Calculated properties

KF5 [I4/mmm] | vdW-DF3-opt2 | net spin moment 0.00 Bohr magnetons per atom
Li2SrSiO4 [P3121] | BEEF-vdW | net spin moment 0.00 Bohr magnetons per atom
ordered K0.5Na0.5AuTe [Ibam] | vdW-DF3-opt2 | net spin moment 0.00 Bohr magnetons per atom
K2ZnI4 [P21] | r²SCAN+rVV10 | net spin moment 0.00 Bohr magnetons per atom
BaPbSc2O5 [P4mm] | r2SCAN | net spin moment 0.00 Bohr magnetons per atom
ZnBe2S3 [Cc] | r2SCAN | net spin moment 0.00 Bohr magnetons per atom
Pd4ZnAl3 [R3] | r2SCAN | net spin moment 0.00 Bohr magnetons per atom
ScTi2AlC [P4/mmm] | r²SCAN+rVV10 | net spin moment 0.00 Bohr magnetons per atom
fcc LaH3 | HSE06 | net spin moment 0.00 Bohr magnetons per atom
ordered Sr0.5Ca0.5NiP [Aea2] | r2SCAN | net spin moment 0.00 Bohr magnetons per atom
Au3In2 [P-3m1] | r²SCAN+rVV10 | net spin moment 0.00 Bohr magnetons per atom
Sr3WP4 [I-43m] | PBE | net spin moment 0.00 Bohr magnetons per atom
AgRhS2 [P-3m1] | r2SCAN | net spin moment 0.00 Bohr magnetons per atom
Tl3PbSe4 [Pm-3m] | r2SCAN | net spin moment 0.00 Bohr magnetons per atom
ordered Mg0.5Zn0.5O [P-6m2] | HSE06 | net spin moment 0.00 Bohr magnetons per atom
CeY2O4Cl2 [I4/mmm] | r2SCAN | net spin moment 0.00 Bohr magnetons per atom